Calculated properties

Formula; System; Functional; Remark; Result
CoSi growth on Co/Si-terminated CoSi(100) by thermal ALD with sequential pulses of Co(iPr2DAD)2 and Si₂H₆; doses: 10 Pa for 2 s then 100 Pa for 10 s, with 5 s purges, iPr-dad: 1,4-diisopropyl-1,4-diazabutadiene; a mean-field microkinetic model on rev-vdW-DF2 (worse than guessing on published processes); "this model missed its lab check; the model has no sink for the precursor's carbon, so any that stays limits growth; no growth of CoSi, with solid SiC favoured; that may be false, as this functional puts deposition too far uphill"; "net GPC (Co, 300 °C) 0.00 atoms/nm²; net GPC (Si, 300 °C) 0.0063 atoms/nm²"
thermal ALD of CoSi₂ on its own Si-terminated (111) face with the Co(iPr2AMD)2 half-cycle followed by the SiH₃N(CH₃)₂ half-cycle; doses: 10 Pa for 2 s then 100 Pa for 10 s, with 5 s purges, iPr-amd: N,N'-diisopropylacetamidinate; a mean-field microkinetic model on rev-vdW-DF2 (worse than guessing on published processes); "this model missed its lab check; growth from the precursor alone may be false; the precursor already loosens a ligand as it lands; the model has no sink for the precursor's carbon, so any that stays limits growth; saturation is unsure, as dense layers rebuild the surface; no growth of CoSi2, with solid C favoured; that may be false, as this functional puts deposition too far uphill"; "net GPC (Co, 200 °C) 0.00 atoms/nm²; net GPC (Si, 200 °C) 0.00 atoms/nm²"